Calculated properties

Li8CeO6 (R-3) by r2SCAN shifted to the HSE06 gap -> energy at which direct absorption first reaches 1 per micrometre 4.93 eV, calculated absorption onset relative to the band gap 0.34 eV, energy at which direct absorption first reaches 10 per micrometre 5.12 eV, α at 589 nm (direct transitions only) 0.00 per μm, photovoltaic efficiency limit of a 0.5 μm film from direct optical transitions 0.0 %
Y4C2Te (R-3m) by r2SCAN+rVV10 -> DOS at EF 0.44 per eV per atom
B2 IrAl (Pm-3m) by DFT (r2SCAN) -> DOS at EF 0.18 per eV per atom
ScNi4Ge2 (P42/mnm) by DFT (r2SCAN) -> absorption cross section per unit volume of a small sphere in water from 400 to 700 nm 20 μm²/μm³, absorption cross section per unit volume of a small sphere in water from 700 to 1350 nm 4.9 μm²/μm³